DFT results

PET-OMAD-S (machine-learned potential) run on AgCuAl2 in #164 finished: elastic constant C11 = 86.20 GPa, elastic constant C12 = 101.0 GPa, elastic constant C13 = 60.95 GPa, elastic constant C33 = 165.9 GPa, elastic constant C44 = 38.82 GPa
CHGNet 0.3.0 (machine-learned potential) run on dhcp La in P63/mmc, started as P63/mmc finished: elastic constant C11 = 14.84 GPa, elastic constant C12 = 30.24 GPa, elastic constant C13 = 14.02 GPa, elastic constant C33 = 30.09 GPa, elastic constant C44 = 2.42 GPa, energy relative to the hcp structure = 0.00 meV/atom
PET-OMAD-S (machine-learned potential) run on PbZnTe2 in #160 (remark: doubtful: the cell is unstable against strain in DFT) finished: elastic constant C11 = 46.45 GPa, elastic constant C12 = 21.12 GPa, elastic constant C13 = 15.97 GPa, elastic constant C33 = 43.52 GPa, elastic constant C44 = -10.84 GPa
PBEsol run on Ba3PbO in Pm-3m, on the lattice of Sr3PbO (remark: doubtful: two programs disagree under PBEsol) finished: elastic constant C11 = 150.7 GPa, longitudinal speed of sound in a polycrystal = 4.138 km/s
MACE-MPA-0 (machine-learned potential) run on LaY2ScO6 in #156 finished: elastic constant C11 = 160.9 GPa, elastic constant C12 = 183.1 GPa, elastic constant C13 = 97.63 GPa, elastic constant C33 = 163.7 GPa, elastic constant C44 = 60.21 GPa
PET-OMat-S (machine-learned potential) run on Ti4Ta2CN in #164 finished: elastic constant C11 = 147.7 GPa, elastic constant C12 = 283.0 GPa, elastic constant C13 = 88.90 GPa, elastic constant C33 = 275.6 GPa, elastic constant C44 = 12.73 GPa
PET-MAD-S 1.6 (machine-learned potential) run on AgTe in #216, keeping the AgSe lattice finished: elastic constant C11 = 117.6 GPa, elastic constant C12 = 129.3 GPa, elastic constant C44 = -9.20 GPa
PBEsol run on gold(I) chloride (AuCl) in #225 (remark: doubtful: the cell is unstable against strain in DFT) finished: elastic constant C11 = 43.82 GPa, elastic constant C12 = 83.00 GPa, elastic constant C44 = -4.39 GPa